First-principles data

## Sc2InAlN4 (space group C2/m, No. 12), strontium substituting for scandium (Sr_Sc), 1/8 substitution
PBE results
energy of substitution: 4.72 eV

## TiSiC2 (space group P63mc, No. 186), zirconium substituting for titanium (Zr_Ti), 1/8 substitution
PET-MAD-S 1.6 (machine-learned potential) results
energy of substitution: 0.83 eV

## K5CuSb2 (space group R-3m), Ge substituting for Sb, under +1.2% of biaxial strain in the (0001) plane (on the ordered crystal's own axes), 1 in 8
PET-OMat-S (machine-learned potential) results
energy of substitution: 1.69 eV

## Ga2AlPAs2 (space group P3m1, No. 156), tin substituting for arsenic (Sn_As) (next to 4 Ga), 1/8 substitution
r²SCAN results
energy of substitution: 1.92 eV

## Th4AsP3 (space group Im-3m, No. 229), tin substituting for arsenic (Sn_As), 1/4 substitution
r²SCAN+SOC results
remark: doubtful: it includes the strain energy of another functional's geometry
energy of substitution: 2.48 eV

## Li2ZnSi3 (space group Cm), As substituting for Si (next to 6 Li, 1 Si and 3 Zn), 1 in 12
PET-OMAD-S (machine-learned potential) results
energy of substitution: -0.41 eV

## galaxite (MnAl2O4), bismuth substituting for manganese (Bi_Mn), 1/8 substitution
PBE results
energy of substitution: 4.92 eV

## SnSSe (space group P63mc), As substituting for Se, under +0.75% of biaxial strain in the (0001) plane (on the ordered crystal's own axes), 1 in 8
LDA results
remark: doubtful: it includes the strain energy of another functional's geometry
energy of substitution: 1.66 eV

## V6SiAs (space group Pm-3, No. 200), germanium substituting for arsenic (Ge_As), 1/4 substitution
PET-MAD-S 1.6 (machine-learned potential) results
energy of substitution: 0.65 eV

## TaMoS2Se2 (space group P3m1, No. 156), chlorine substituting for selenium (Cl_Se) (next to 3 Mo), 1/8 substitution
rev-vdW-DF2 results
energy of substitution: 0.26 eV

## HfIr3 (space group Pm-3m), Y substituting for Hf, 1 in 8
PET-OMat-S (machine-learned potential) results
energy of substitution: 1.63 eV

## cubic CoZrF6 (space group Fm-3m), Sc substituting for Zr, 1 in 4
r²SCAN+rVV10 results
remark: doubtful: it includes the strain energy of another functional's geometry
energy of substitution: 0.18 eV

## MgZn4O5 (space group I4/mmm), Ga substituting for Zn (site 2 of 2), 1 in 20
PET-OMat-S+D3(BJ) (machine-learned potential) results
energy of substitution: -0.09 eV

## Cs2Mg2Br3I3 (space group P-6m2, No. 187), silver substituting for magnesium (Ag_Mg), 1/6 substitution
PBE results
remark: doubtful: it includes the strain energy of another functional's geometry
energy of substitution: 3.64 eV

## In2GaAl3N6 (space group Cm, No. 8), carbon substituting for nitrogen (C_N) (next to 3 Al and 1 In), 1/18 substitution
PBEsol results
energy of substitution: 4.37 eV

## In3Ga3P4As2 (space group P3m1, No. 156), sulfur substituting for arsenic (S_As) (next to 4 In), 1/6 substitution
PBE results
energy of substitution: -0.23 eV